DFT results

crystal	space group	system	theory	remark	result
wurtzite ZnO	P63mc	S on O's site next to a vacancy of Zn, charge -1, spin 1/2, about Cs symmetry, nucleus: S with 3 Zn at 2.30 to 2.31 Å, part of the defect and with the most spin	DD-PBE0 on HSE06 geometries	this charge is never the stable one	e²Qq/h of ³³S -30.1 MHz; Voronoi atomic spin population ρ 0.548 electrons
α-quartz silicon(IV) oxide	P3221	P(Si)–S(O) center, charge 0, spin 1/2, about C1 symmetry, nucleus: S with 1 Si at 2.06 Å and 1 P at 2.23 Å, part of the defect, 2.23 Å from the atom with the most spin	PBEsol on HSE06 geometries	this charge is never the stable one	e²Qq/h of ³³S 23.3 MHz; Voronoi atomic spin population ρ 0.335 electrons
monoclinic gallia	-	S(O)–Zn(Ga) center, charge 0, spin 1/2, on the Ga site with 4 O at a mean 1.84 Å and the O site with 3 Ga at a mean 1.91 Å, about Cs symmetry, nucleus: S with 1 Zn at 2.31 Å and 2 Ga at 2.31 to 2.32 Å, part of the defect and with the most spin	HSE06	this charge is never the stable one	e²Qq/h of ³³S -38.2 MHz; EFG asymmetry parameter η 0.02; Voronoi atomic spin population ρ 0.728 electrons; net s-electron spin within the atom's projector augmented-wave sphere 0.015 electrons; local p-channel spin population (PAW-sphere projection) 0.463 electrons; atomic d spin population ρ_d (PAW sphere) 0.001 electrons